DFT results

RbCsMgBrCl₃ [I4mm] / r2SCAN / orientationally averaged electronic relative permittivity ε_r,∞ 2.603 / orientationally averaged refractive index in the long-wavelength limit 1.613 / birefringence (n_e − n_o) -0.007
Cs₂CaBr₂I₂ [I4/mmm] / PBEsol / orientationally averaged electronic relative permittivity ε_r,∞ 3.170 / orientationally averaged refractive index in the long-wavelength limit 1.780 / birefringence (n_e − n_o) 0.017